DFT results

Formula & Symmetry & Case & Method & Result \\
\hline
CdZn2Se3 & P3m1 & - & HSE06 hybrid DFT & volume 25.1 Å^3/atom \\
SbS₂ & C2/m, no. 12 & -3% (001) biaxial strain & rev-vdW-DF2 & electron band mass 0.30 m₀ \\
ZrSn₂S₄Se₂ & Cm, no. 8 & +0.8% axial strain in the [010] direction & TASK & electron band mass 0.77 m₀ \\
Ta2WGe2 & P4/mbm & - & DFT (PBEsol) & incompressibility 219 GPa \\
C₇H₃F₂Sb & P2₁/m, no. 11 & - & rVV10 & calculated energy band gap 0.00 eV \\
Gd₂InO₂ & I4/mmm, no. 139 & - & PET-OMat-S (machine-learned potential) & incompressibility 43 GPa \\
LuYAsSb & R3m, no. 160 & lattice fixed to that of LaYAsSb & MACE-MPA-0 (machine-learned potential) & isotropic shear modulus μ (Hill approximation) 31.75 GPa; Hill Young's modulus EH 75.76 GPa; second-order elastic constant C11 79.13 GPa; second-order elastic constant C12 19.67 GPa; second-order elastic constant C13 22.38 GPa; second-order elastic constant C33 83.66 GPa \\
V₂MoO₈ & C2/m, no. 12 & P = 6 GPa & DFT-LDA & calculated energy band gap 0.00 eV \\